Calculated properties

Mn2NbTa3 in Fmm2 by DFT (PBEsol) → bulk modulus 221 GPa
Sn2PbZnS2Se2 in P2/m by PET-OMAD-S (machine-learned potential) → bulk modulus 54 GPa